Computed values

[CHGNet 0.3.0 (machine-learned potential)] B2 CoAl (Pm-3m), at 9 GPa: volume = 11.1 Å³ per atom
[DFT-PBE] HgZnTe2 (P3m1), +0.75% biaxial strain in the (0001) plane: energy relative to the unstrained cell = 0.783 meV/atom, mean in-plane stress, positive in tension = 0.537 GPa
[DFT (LDA)] γ-Si3N4 (Fd-3m), +1.5% biaxial strain in the (001) plane, other dimensions held: computed smallest direct gap = 3.026 eV; vs measured: unstrained Si3N4 (c (cubic), Fd-3m): band gap 4.8 eV
[DFT (r2SCAN)] Ba2TaIrO6 (P4/mmm), +1.5% biaxial strain in the (001) plane: density of states within about 0.2 eV of the Fermi level = 0.155 states/eV per atom, energy relative to the unstrained cell = 7.193 meV/atom, mean in-plane stress, positive in tension = 5.788 GPa
[PET-MAD-S 1.6 (machine-learned potential)] Cl8 Hf3 Na2 (R3m): volume = 23.3 Å³ per atom
[DFT-PBE] B-Nb2O5 (C2/c), +0.8% uniaxial strain along [010]: computed band gap = 2.56 eV; vs measured: unstrained Nb2O5 (orthorhombic, Pbam): band gap 3.5 eV
[PET-OMAD-S (machine-learned potential)] K1 Li1 Te1 (P4/nmm), (001) in-plane biaxial strain of -1.5%: energy relative to the unstrained cell = 1.433 meV/atom, mean in-plane stress, positive in tension = -0.549 GPa
[WC] cesium hexaiodostannate(IV) double perovskite, (001) in-plane biaxial strain of -2%: energy relative to the unstrained cell = 2.220 meV/atom, mean in-plane stress, positive in tension = -0.534 GPa